First-principles data

1. Al2 Cu5 Ni1 (R-3m, #166): GGA-PBEsol mean atomic volume 12 Å³ per atom